Q: What does optPBE-vdW give for monoclinic Al5N2Sb3 (Cm) (cell parameters taken from Ga5N2Sb3)?
A: The density of states within about 0.2 eV of the Fermi level is 0.122 states/eV per atom.

Task: estimate the AM05 result for famatinite-type Cu3SbSe4 (+1% axial strain in the [001] direction).
Answer: density of states within about 0.2 eV of the Fermi level 0.392 states/eV per atom, energy relative to the unstrained cell 0.268 meV/atom and uniaxial stress, positive in tension 0.366 GPa

Q: What does SCAN give for tetragonal Al3NbMo4 intermetallic (P4/mmm) ((100)-plane biaxial strain: -1.5%)?
A: The density of states within about 0.2 eV of the Fermi level is 0.558 states/eV per atom.

Q: What does HSE06 give for orthorhombic cesium magnesium copper arsenide CsMg2Cu2As3 (Pmmm) (at 1.5 GPa)?
A: The density of states within about 0.2 eV of the Fermi level is 0.287 states/eV per atom.

Task: estimate the HSEsol result for hexagonal yttrium copper selenide Y2Cu2Se (P-6m2).
Answer: density of states within about 0.2 eV of the Fermi level 0.421 states/eV per atom

Task: estimate the PBEsol result for tetragonal Sc3TaCo4 intermetallic (P4/mmm).
Answer: density of states within about 0.2 eV of the Fermi level 0.887 states/eV per atom

Q: What does PBEsol give for orthorhombic Mg5Pd3 intermetallic (Cmmm)?
A: The density of states within about 0.2 eV of the Fermi level is 0.370 states/eV per atom.

Task: estimate the HSE06 result for Ti (Pm-3n).
Answer: density of states within about 0.2 eV of the Fermi level 0.498 states/eV per atom, spin polarisation near the Fermi level -54.32 %, shear modulus (Hill average) 29.72 GPa, Young's modulus (Hill average) 81.19 GPa, elastic constant C11 198.2 GPa and elastic constant C12 52.39 GPa
In experiments on Ti (P63/mmc), the shear modulus is 44.8 GPa (polycrystal, 298 K) and the Young's modulus is 120 GPa (polycrystal, 99.4 wt.% purity).

Q: What does PBEsol give for tetragonal TbSF (P4/nmm)?
A: The density of states within about 0.2 eV of the Fermi level is 2.360 states/eV per atom, the spin polarisation near the Fermi level is -100 % and the largest spin moment on one atom is 5.795 μB.

Task: estimate the rev-vdW-DF2 result for 1T-VTe2 ((0001)-plane biaxial strain: +1.5%).
Answer: density of states within about 0.2 eV of the Fermi level 0.840 states/eV per atom, mean Fermi velocity 2.327 10⁵ m/s, spin polarisation near the Fermi level 38.00 %, largest spin moment on one atom 1.041 μB, magnetocrystalline anisotropy (positive for an easy axis) -0.270 meV/atom and magnetocrystalline anisotropy per volume (positive for an easy axis) -1.725 MJ/m³

Q: What does r2SCAN give for orthorhombic Mo3RuCN (Imm2) (remark: doubtful: the average over energy may be far from the value at the Fermi level itself, and can even change the other way)?
A: The density of states within about 0.2 eV of the Fermi level is 0.641 states/eV per atom.

Task: estimate the AM05 result for VW3 (Immm) (-2.4% biaxial strain in the (010) plane, other dimensions held).
Answer: density of states within about 0.2 eV of the Fermi level 0.390 states/eV per atom and mean Fermi velocity 7.381 10⁵ m/s

Task: estimate the WC result for cubic RhRu7 intermetallic (Fm-3m).
Answer: density of states within about 0.2 eV of the Fermi level 1.004 states/eV per atom

Q: What does optB86b-vdW give for tetragonal Sc2ZrPd intermetallic (P4/mmm) ((001)-plane biaxial strain: -0.5%) (remark: doubtful: the average over energy may be far from the value at the Fermi level itself, and can even change the other way)?
A: The density of states within about 0.2 eV of the Fermi level is 1.163 states/eV per atom.

Q: What does r2SCAN give for rhombohedral zinc phosphide ZnP2 (R3m)?
A: The density of states within about 0.2 eV of the Fermi level is 0.305 states/eV per atom and the mean Fermi velocity is 9.735 10⁵ m/s.

Task: estimate the r2SCAN result for monoclinic Pd6Pt intermetallic (C2/m) (cell parameters taken from Rh6Pt).
Answer: density of states within about 0.2 eV of the Fermi level 1.821 states/eV per atom, shear modulus (Hill average) 65.02 GPa, Young's modulus (Hill average) 181.3 GPa, Poisson's ratio (Hill average) 0.394, longitudinal speed of sound in a polycrystal 5.125 km/s and transverse speed of sound in a polycrystal 2.141 km/s